- Ti2Au2In3Ga (space group Fmmm): HSE06 polycrystalline P-wave velocity 4.096 km s⁻¹, S-wave velocity of the polycrystalline material 2.080 km s⁻¹, Debye characteristic temperature from elastic data 263.0 K
- hexagonal Ta2CSb (space group #194): optB88-vdW heat of formation -0.30 eV atom⁻¹
- trigonal TlCdRbCl6 (space group #149), lattice fixed to that of CsCdTlCl6: r2SCAN+SOC calculated bandgap energy 2.84 eV
- orthorhombic Al2B3N5 (space group #44), +2% (001) biaxial strain: HSE06 calculated minimum direct band gap 4.536 eV
- trigonal Sc2O2Se (space group #164): vdW-DF3-opt2 (remark: without LO-TO splitting) ω_max(Γ) 495 cm-1
- RbIrSe2 (space group P-3m1): PBEsol elastic modulus C13 34.65 GPa, elastic modulus C33 90.58 GPa, elastic modulus C44 27.97 GPa, ν_H 0.272, polycrystalline P-wave velocity 3.794 km s⁻¹, S-wave velocity of the polycrystalline material 2.123 km s⁻¹
- monoclinic CdSnO3 (cadmium metastannate) (space group #11), ε_[010] = -0.75%, uniaxial: PBEsol wavenumber of the lowest-lying optical phonon at the Brillouin zone centre (negative if imaginary) 51.35 cm-1
- trigonal Ti6O (space group #162), ε_[11-20] = +1%, uniaxial: CHGNet 0.3.0 (machine-learned potential) energy difference ΔE with respect to the unstrained lattice 0.238 meV atom⁻¹, stress along the uniaxial loading direction (positive for tension) 0.293 GPa
- trigonal MoTiN2 (space group #149): PET-OMat-S (machine-learned potential) wavenumber of the lowest-lying optical phonon at the Brillouin zone centre (negative if imaginary) 131.0 cm-1
- rhombohedral InSbTe3 (space group #160), sheared by +4.5% between the [1-100] and [0001] axes: r2SCAN+D3(BJ) (remark: without LO-TO splitting) ω_max(Γ) 170 cm-1
- antiperovskite InCo3N: PBEsol+SOC net spin moment 0.53 μ_B/atom
- ZnB2O4 (space group Cccm): r²SCAN volume 8.2 A^3/atom
- rhombohedral AgGePSe (space group #160): HSE12s calculated bandgap energy 0.00 eV
- monoclinic Al2GaAs2Sb (space group #8): r²SCAN hole eff. mass (directional harmonic avg.) 0.200 m₀
- tetragonal BiIn2LiS2 (space group #119): r²SCAN (remark: metallic, and in good metals electrons carry most of the heat; the lattice part leaves out scattering by electrons, so may be too high) directionally averaged lattice thermal conductivity κ_L at 300 K 3.744 W m-1 K-1, κ_L (⊥ c, 300 K) 4.751 W m-1 K-1, lattice thermal conductivity κ_L along c at 300 K 1.732 W m-1 K-1, direction-averaged lattice contribution to the thermal conductivity at 300 K with every element isotopically pure 3.751 W m-1 K-1
- TlFeB2O6 (space group R-3): r²SCAN (remark: not the ground state) net spin moment 0.50 μ_B/atom
- Hf2SiGe (space group Amm2), on the lattice of Ti2SiGe: r²SCAN ρ(300 K) 10.0 μΩ·cm
- orthorhombic WY2N4 (space group #70): PBEsol hole eff. mass (directional harmonic avg.) 1.344 m₀, polycrystalline shear modulus in the Voigt-Reuss-Hill approximation 52.76 GPa, isotropic Young's modulus in the Voigt–Reuss–Hill (VRH) scheme 140.6 GPa, ν_H 0.333, polycrystalline P-wave velocity 5.566 km s⁻¹
- hexagonal Cu2Ni3Y (space group #191), +1.5% (0001) biaxial strain: HSE06 (remark: without LO-TO splitting) ω_max(Γ) 301 cm-1
- orthorhombic La5P4As (space group #71): SevenNet-l3i5 (machine-learned potential) volume 28.0 A^3/atom
- monoclinic LiAuRb2Se2 (space group #12): PBEsol bulk modulus B 14 GPa
- tetragonal ScCuSe2 (space group #123): PET-OMat-S (machine-learned potential) volume 19.6 A^3/atom
- PdSi2 (space group Fm-3m): r²SCAN DOS near E_F (about ±0.2 eV) 0.286 states/eV per atom, mean carrier speed at the Fermi energy 8.037 10⁵ m/s
- orthorhombic FeWV4 (space group #65): r²SCAN volume 13.0 A^3/atom
- trigonal Sn2Ge7Si3 (space group #156): r²SCAN heat of formation 0.09 eV atom⁻¹
- trigonal Mg5SrAs4 (space group #164): PBEsol (remark: doubtful) total (electronic + ionic) dielectric constant 19.2
- orthorhombic AuRu (space group #70): PBEsol+SOC DOS near E_F (about ±0.4 eV) 1.085 states/eV per atom
- SrMgAl4 (space group P6/mmm): PET-MAD-S 1.6 (machine-learned potential) volume 22.4 A^3/atom
- monoclinic Al3Ga2InAs4Sb2 (space group #8): WC (remark: doubtful: it includes the strain energy of another functional's geometry) alloy formation enthalpy from the Cm parent compounds In3Al3As4Sb2 and Ga3Al3As4Sb2 -0.540 meV atom⁻¹
- orthorhombic AlNbO4 (aluminum niobate) (space group #30): PET-OMAD-S (machine-learned potential) (remark: without LO-TO splitting) ω_max(Γ) 857 cm-1
- rhombohedral TeSe2 (space group #166), ε_[1-100] = +0.5%, uniaxial: HSE06+D3 calculated bandgap energy 0.48 eV
- orthorhombic Ni2HfB2 (space group #69): HSE12s volume 10.0 A^3/atom